Q: What does r2SCAN+rVV10//rev-vdW-DF2 give for Ir/IrSi(011), Si-terminated, axes b < a < c (cell cross-section 1.57 nm^2) (remark: not checked against measurements; the surface itself rearranges; lies above a mixture of thinner and denser layers in rev-vdW-DF2; may be far too high, as forms that rebuild the surface were set aside)?
A: The integral formation energy per adsorbate at 10.2 nm⁻², Ir(s) reference is 0.83 eV and the integral formation energy per adsorbate at 12.7 nm⁻², Ir(s) reference is 0.74 eV.

Task: estimate the RPBE result for complex of one Al atom on an Zr site and one Zr vacancy in Al<sub>3</sub>Zr (space group I4/mmm) (D0_23 structure) (remark: the same calculation in r2SCAN missed its lab check on diffusion in compounds).
Answer: effective defect formation energy in the stoichiometric compound at 300 °C 3.18 eV

Task: estimate the RPBE//rev-vdW-DF2 result for Me-amd* + SiH* formation from SiHN(C(CH<sub>3</sub>)(NCH<sub>3</sub>))(CH<sub>3</sub>)* on a (111)-oriented Ni surface (Me-amd: N,N'-dimethylacetamidinate) (remark: not checked against measurements).
Answer: reaction energy for separately adsorbed reactants and products -0.02 eV

Task: estimate the PBEsol ΔSCF on r2SCAN+rVV10 geometries result for a C atom (bonded to H and 2 C) of intact adsorbed acetylacetone (enol) on bare Ge(100) p(2×2) surface with tilted dimers (coverage = 0.78/nm2) (remark: not checked against measurements).
Answer: C 1s core-level shift with respect to the C bound to H and 2 C atoms in gaseous Hacac -1.65 eV

Task: estimate the r2SCAN+rVV10 result for (cyclopentadienyl)tris(dimethylamido)hafnium adsorbed on a full inhibitor layer of thiophene (bound by thiophene → C4H4S*; 2.5 per nm²) on clean ruthenium (0001) surface (simulation cell cross-section 1.57 nm²) (remark: not checked against measurements).
Answer: molecular E<sub>ads</sub>, negative for exothermic adsorption -1.00 eV

Q: What does r2SCAN+rVV10 give for a top Mg atom (originally bonded to 5 O) carrying 2 Me2amd (the surface has 2 H on its O atoms; Me2amd = N,N'-dimethylacetamidinate) on clean MgO(100) (1.41 nm^2 surface supercell) (remark: a state may be metastable)?
A: The Bader charge on Mg is 1.73 e, the net Bader charge of all ligands is -1.81 e, the displacement of the Mg atom toward the vacuum is 2.07 Å, the minimum bond length of the Mg atom to the surface is 1.95 Å and the number of unbroken bonds between the Mg atom and the surface is 1.

Q: What does LDA on r2SCAN+rVV10 geometries give for an MFM capacitor at 0 V (ferroelectric: tetragonal P4mm KNbO<sub>3</sub> (001), both electrodes: Ag (001)) (16 cation planes thick, ending in NbO2 below and KO above, fcc Ag strained to fit the film, abrupt single-domain model, polarized toward the top interface) (remark: the same calculation in HSE06 missed its lab check; sensitive to the k-mesh; carriers spilled into the film in r2SCAN+rVV10, so barriers and fields reflect a pinned band edge, not the interface)?
A: The n-type SBH (polarization away from the interface) is -0.60 eV, the electron barrier height for polarization directed toward the interface is 0.53 eV, the hole barrier Φ<sub>h</sub> at the interface with negative bound polarization charge is 2.13 eV and the hole injection barrier at the electrode to which the polarization points is 1.00 eV.

Task: estimate the r2SCAN-D4/SMD//B3LYP-D4 with 12 explicit outer waters result for the aqueous equilibrium [Zn(H2O)6]²⁺ + P2O7⁴⁻ ⇌ [Zn(P2O7)(H2O)4]²⁻ + 2 H2O (ligand, in any protonation state: pyrophosphate) (remark: the same calculation in ωB97M-V/SMD missed its lab check; the method's mean absolute error on like measurements is 1.9 log units).
Answer: log10 K<sub>assoc</sub> at T = 25 °C 12.4

Task: estimate the r2SCAN with HSE06 band edges result for tantalum in an interstitial position (Ta<sub>i</sub>) in GaP (at the chemical-potential limit giving the lowest formation energy, Δμ(Ta) = -1 eV (elemental reference)) (remark: a lower state may be missing; not checked against measurements).
Answer: defect formation energy at the valence band maximum (q = +2) 3.17 eV, defect formation energy at the valence band maximum (q = +1) 4.11 eV, defect formation energy at the valence band maximum (q = 0) 5.52 eV, defect formation energy at the valence band maximum (q = -1) 7.38 eV and defect formation energy with E<sub>F</sub> halfway between the VBM and CBM 5.24 eV

Task: estimate the r2SCAN+rVV10 on rev-vdW-DF2 geometries result for an ordered monolayer of the phosphonic acid C8H19O3P (R-PO(OH)2 → RPO3* + H2, R = octyl) on bare Cu(111) substrate (grafting density 3.64 molecules/nm², 1 per simulation cell) (remark: not checked against measurements).
Answer: average reaction energy per adsorbate (uncoated surface and gas as reference, negative = favourable) -1.19 eV and work function Φ of the uncoated substrate 4.95 eV

Task: estimate the LAK on r2SCAN geometries result for an O atom (neighbours Ga at 2.11 Å (which has 5 O), In at 2.16 Å (6 O), In at 2.17 Å (6 O), In at 2.28 Å (4 O); 3.07 Å from the defect) at an O vacancy (charge +1; the missing O was bonded to 4 In; nearest metals In at 2.1 Å, In at 2.2 Å, In at 2.6 Å, In at 2.6 Å and In at 3.7 Å) in a-In–Ga–Zn–O with cation ratio In:Ga:Zn = 3:1:1 (remark: not checked against measurements; a learned potential made the glass; the structure isn't a minimum in HSE06; it may ionize in a larger cell; this form is never the stable one in HSE06).
Answer: A<sub>iso</sub>(¹⁷O) -61.8 MHz, smallest-magnitude principal value of the ¹⁷O hyperfine tensor -53.1 MHz, intermediate-magnitude principal component of the oxygen-17 hyperfine interaction -53.4 MHz and largest-magnitude principal component of the oxygen-17 hyperfine interaction -79.0 MHz

Task: estimate the transition-state theory on optB88-vdW//r2SCAN+rVV10 result for the reaction [C4H7O]* + Ru(tmm)(CO)3 → [C4H7O]Ru(tmm)(CO)2* + CO (Ru(tmm)(CO)3 = tricarbonyl(trimethylenemethane)ruthenium) at a full inhibitor layer of butanal (bound by butanal → C4H7O* + ½ H2; 5.6 per nm²) on clean TiN(100) (surface cell area 1.78 nm², p = 10 Pa) (remark: not checked against measurements; an unconfirmed saddle; its electronic state is in doubt; the separated products may be too high; with estimated vibrations).
Answer: log10 of the net turnover frequency in s⁻¹ at 150 °C, neglecting competing reactions -29.2, log10 of the net turnover frequency in s⁻¹ at 250 °C, neglecting competing reactions -24.1 and log10 of the net turnover frequency in s⁻¹ at 350 °C, neglecting competing reactions -20.6

Q: What does r2SCAN-D4//ωB97X-D3(BJ) give for the gas-phase dissociative electron attachment e⁻ + Ga(NEtMe)3 → Ga(NEtMe)2⁻ + NEtMe (remark: not checked against measurements)?
A: The thermochemical threshold E<sub>th</sub>(0 K) is 1.22 eV.

Task: estimate the ωB97M-V/SMD//B3LYP-D4 result for the aqueous Si(OH)<sub>2</sub>F-OSi(OH)<sub>3</sub> + H<sub>3</sub>PO<sub>4</sub> + H<sub>3</sub>O⁺ reaction (Si–O cleavage, SiO<sub>2</sub> cluster model) (microsolvated by 3 additional H2O, c(preassociated etchant) = 1 mol/L, associative path) (remark: this method missed its lab check).
Answer: electronic energy of the product complex relative to the isolated reactants -49.0 kJ/mol

Q: What does optB88-vdW//r2SCAN+rVV10 give for the reaction N-H* + MoO2Br2 → N-MoOBr2(OH)* on AlN(0001) with a mixed 3:1 NH<sub>2</sub>:NH<sub>3</sub> termination, one group on every top Al atom (simulation cell cross-section 1.00 nm²) (remark: r2SCAN+rVV10 missed its lab check on barriers; a lower path may exist; a proton moves first, over the path's highest saddle; the polar slab has an unscreened field)?
A: The transition-state energy of a proton's move on adsorption (relative to the separated reactants) is -0.02 eV.

Task: estimate the transition-state theory on rev-vdW-DF2//r2SCAN+rVV10 result for the reaction BuPO3H2 → PC4H11O2* + O* (BuPO3H2 = butylphosphonic acid) on bare Mo(110) (1.12 nm² cell, gas at 10 Pa) (remark: this method missed its lab check on sticking probabilities; with estimated vibrations).
Answer: common logarithm of the forward reaction rate coefficient (per second, from the adsorbed state) at 250 °C 6.5

Q: What does HSE06 (relaxed in HSE06) give for a peroxide-type STH defect (q = +2) in a-InGaZnO (In/Ga/Zn = 5/1/3) (on atoms within a few Å of an O site at the top of the valence band, originally bonded to Zn at 1.98 Å, Ga at 1.99 Å, Zn at 2.16 Å, In at 2.16 Å) (remark: a learned potential made the glass; not checked against measurements, and a related check on crystals missed; one site in one model)?
A: The effective correlation energy U is -0.74 eV.

Q: What does r²SCAN give for a regular O atom near the interface of amorphous HfO2 on amorphous InGaZnO4 (6.5 Å into the amorphous InGaZnO4 from interface 2, total charge +1, reaction: O-H → H on another O, sought towards the channel's middle) (remark: one path at one site in one model; only H's modes are counted; not checked against measurements)?
A: The ΔE<sub>ZPE</sub>‡ (forward, H) is -0.142 eV, the change in forward barrier height due to zero-point energy, deuterated is -0.100 eV, the zero-point energy correction to the reverse barrier for hydrogen is -0.133 eV, the ZPE correction to the reverse activation energy (D) is -0.094 eV, the ZPE correction to the reaction energy (H) is -0.008 eV and the reaction-energy shift from zero-point motion for ²H is -0.006 eV.

Q: What does transition-state theory on HSE06-D3(BJ)//r2SCAN+rVV10 give for the reaction O-H* + Ru(EtCp)2 → O-Ru(EtCp)* + EtCpH (Ru(EtCp)2 = bis(ethylcyclopentadienyl)ruthenium) at a full inhibitor layer of aniline (bound by aniline + OH* → C6H6N* + H2O; 2.7 per nm²) on amorphous TiO2 with 4.1 OH per nm² (1.46 nm² cell, gas at 10 Pa) (remark: not checked against measurements; one patch of a glass that a learned potential made; with estimated vibrations)?
A: The log10 of the net turnover frequency in s⁻¹ at 150 °C, neglecting competing reactions is -22.4, the log10 of the net turnover frequency in s⁻¹ at 250 °C, neglecting competing reactions is -18.4 and the log10 of the net turnover frequency in s⁻¹ at 350 °C, neglecting competing reactions is -15.7.

Q: What does scalar-relativistic ωB97M-V give for a free pair of neutral sodium and antimony atoms (lowest-lying state found, classical elastic scattering, repulsive part of the interaction, vs. relative kinetic energy) (remark: not checked against measurements)?
A: The σ<sub>m</sub> at 100 eV is 3.63 Å², the σ<sub>m</sub> at 300 eV is 2.20 Å², the σ<sub>m</sub> at 1000 eV is 1.08 Å² and the σ<sub>m</sub> at 3000 eV is 0.508 Å².

Q: What does LAK + Landauer transport give for the CsCl-type NiAl(110) / 6 atomic planes of Ta-terminated anti-CdI2-type Ta2N(0001) / CsCl-type NiAl(110) junction (stacking sequence from the bottom, 8:11:8 surface-cell match, coherency strain at most 3.2%, relative azimuthal rotation of close-packed rows between neighbours 8° then 8°) (remark: the same calculation in r2SCAN missed its lab check on sharp joins of pure metals; an idealized interface)?
A: The resistance-area product is 2.18 fΩ m², the mean reflection coefficient for electrons is 69.2 % and the specific Landauer conductance (per unit area) is 0.3181 ×10¹⁵ S/m².

Q: What does optB88-vdW//rev-vdW-DF2 give for surface-bound N<sub>2</sub> on silicon-terminated TaSi<sub>2</sub>(10-12) (remark: the same calculation in rev-vdW-DF2 missed its lab check on binding energies)?
A: The ΔG of adsorption at 200 °C and a pressure of 10 Pa, harmonic adsorbate model is 0.73 eV, the ΔG of adsorption at 300 °C and a pressure of 10 Pa, harmonic adsorbate model is 0.95 eV and the ΔG of adsorption at 400 °C and a pressure of 10 Pa, harmonic adsorbate model is 1.17 eV.

Task: estimate the ωB97M-V//r2SCAN+rVV10 result for the ligand transfer F* + B(CH3)3 → CH3* + BF(CH3)2, which hands CH3 to a top Hf atom (originally bonded to 6 F) on (100)-oriented HfF<sub>4</sub> surface (1.52 nm^2 surface supercell) (remark: r2SCAN+rVV10 missed its lab check on barriers).
Answer: E<sub>a</sub> from the adsorbed state 0.43 eV, ΔE<sub>TS</sub> (relative to the separated reactants) 0.03 eV, activation energy of the reverse reaction, measured from the adsorbed products 0.23 eV and overall activation barrier including product desorption (maximum energy increase from any state to a subsequent one) 1.05 eV

Task: estimate the r²SCAN result for the magnesium-hydrogen pair (Mg<sub>Zn</sub>–H<sub>i</sub>) in ZnO (charge +1, Cs symmetry, local vibrational mode: the 2nd highest of 7 found about its light atoms, a bend or wag of H across its bond to O).
Answer: harmonic vibrational wavenumber 663 1/cm and harmonic frequency ω with an O atom 0.97 Å away from the defect's H labeled as ¹⁸O instead of ¹⁶O 659 1/cm

Q: What does r²SCAN give for CrB-type ScSi (remark: not checked against measurements)?
A: The total Fermi surface area, summed over both spins is 20.4 Å⁻², the average Fermi velocity is 4.92 ×10⁵ m/s and the electronic density of states at the Fermi energy, N(E<sub>F</sub>) is 0.488 states/(eV atom).

Task: estimate the CCSD(T)//ωB97X-D3(BJ) result for the gas-phase dissociative electron attachment e⁻ + SeCl(SMe) → Se(SMe)⁻ + Cl (remark: not checked against measurements).
Answer: thermochemical threshold E<sub>th</sub>(0 K) 0.47 eV

Task: estimate the rev-vdW-DF2 result for the Mo<sub>5</sub>Si<sub>3</sub>(100) surface (space group I4/mcm) (outer planes as cut: Mo2/Si2/Mo2/Mo2 at depths of 0.0/0.9/1.4/1.9 Å, axes: 9.7 × 9.7 × 4.9 Å) (remark: not checked against measurements).
Answer: surface energy (at mid-range chemical potentials) 3.17 J m-2, surface energy (Si-poor limit) 3.16 J m-2 and surface energy (Si-rich limit) 3.19 J m-2

Q: What does LAK on r2SCAN geometries give for a Zn atom (bonded to 4 O; 3.91 Å from the defect) at an O vacancy (charge 0; the missing O was bonded to 1 In, 1 Ga and 1 Zn; nearest metals Zn at 1.5 Å, Ga at 1.6 Å, In at 2.5 Å, Ga at 3.1 Å and Ga at 3.1 Å) in a-In–Ga–Zn–O with cation ratio In:Ga:Zn = 1:3:2 (remark: such values missed their lab check; a learned potential made the glass)?
A: The QCC C_Q for Zn-67 is 16.8 MHz.

Q: What does RPBE ΔSCF on r2SCAN+rVV10 geometries give for an O atom (in CHO2; bonded to H and C) of reacted HCOOH (split into CHO2 (on Rh) and H (on Rh)) on bare Rh(111) (coverage 1.01 per nm²) (remark: other products may be lower)?
A: The O 1s core-electron binding energy (CEBE) from E<sub>F</sub> on a scale anchored to one measured line is 532.83 eV.

Task: estimate the r2SCAN-D4//ωB97X-D3(BJ) result for the gas-phase EI fragmentation SF<sub>2</sub> + e⁻ → [SF]⁺ + F + 2e⁻ (remark: not checked against measurements).
Answer: thermochemical threshold E<sub>th</sub>(0 K) 13.83 eV

Task: estimate the transition-state theory with Eckart tunneling on PW6B95-D3(BJ)//ωB97X-D3(BJ) result for the gas-phase ligand exchange Ir(acac)(cod) + AlH3 → IrH(cod) + AlH2(acac) (acac: acetylacetonate, cod: 1,5-cyclooctadiene) (remark: not checked against measurements; in ωB97M-V at 300 °C it's limited by collisions, so only an upper bound; overstated, as the saddle lies below the reactants; the pair may be trapped as a complex).
Answer: decadic logarithm of the reaction rate constant in cm³ per molecule per second at 100 °C in the high-pressure limit -9.4, decadic logarithm of the reaction rate constant in cm³ per molecule per second at 200 °C in the high-pressure limit -9.3, decadic logarithm of the reaction rate constant in cm³ per molecule per second at 300 °C in the high-pressure limit -9.3 and decadic logarithm of the reaction rate constant in cm³ per molecule per second at 400 °C in the high-pressure limit -9.3

Task: estimate the rev-vdW-DF2 result for the MoSi<sub>2</sub>(101) surface (space group I4/mmm) (outer planes as cut: Si/Si/Mo/Si at depths of 0.0/1.0/2.0/3.0 Å, axes: 3.2 × 3.2 × 7.9 Å) (remark: not checked against measurements).
Answer: surface energy (at mid-range chemical potentials) 2.82 J m-2, surface energy (Si-poor limit) 3.14 J m-2 and surface energy (Si-rich limit) 2.51 J m-2